Calculated properties

a single Pt adatom at a B step (with a triangular microfacet) of Ag(111) by transition-state theory on RPBE with r2SCAN+rVV10's prefactor (remark: the same calculation in r2SCAN+rVV10 missed its lab check on barriers; the adatom is metastable, as it's lower once it enters or rearranges the surface) → step-edge diffusion hop rate per path along the lower side of the step at 25 °C 49000 s⁻¹, step-edge diffusion hop rate per path along the lower side of the step at 100 °C 1.6e+06 s⁻¹, step-edge diffusion hop rate per path along the lower side of the step at 250 °C 8.6e+07 s⁻¹, step-edge diffusion hop rate per path along the lower side of the step at 400 °C 7.8e+08 s⁻¹
single Ti adatom at an A step (with a square microfacet) of Pd(111) by transition-state theory on r2SCAN+rVV10 with PBEsol's prefactor (remark: this method missed its lab check on barriers; the adatom is metastable, as it's lower once it enters or rearranges the surface; the slab's magnetism may be an artefact) → step-edge diffusion hop rate per path along the lower side of the step at 25 °C 50 s⁻¹, step-edge diffusion hop rate per path along the lower side of the step at 100 °C 8200 s⁻¹, step-edge diffusion hop rate per path along the lower side of the step at 250 °C 2.7e+06 s⁻¹, step-edge diffusion hop rate per path along the lower side of the step at 400 °C 6.8e+07 s⁻¹